Simulation summary

tetragonal HfGeO4(100) surface (I4_1/amd, no. 141) (10.0 Å film) was studied in optB86b-vdW, where its electron affinity equals 4.04 eV.
The (100) surface of HgGeSe (P21/m) (7.9 Å film) was studied in HSE06 hybrid DFT, where its ionization potential equals 4.78 eV.
Within HSEsol+SOC, tetragonal Ir2PdSi2 (P4/mbm, no. 127) is found to have a density of states within about 0.2 eV of the Fermi level of 0.262 states/eV per atom.
Within TPSS, La4B2N5 (C2/m) (remark: doubtful: it includes the strain energy of another functional's geometry) is found to have a formation energy of -1.38 eV per atom.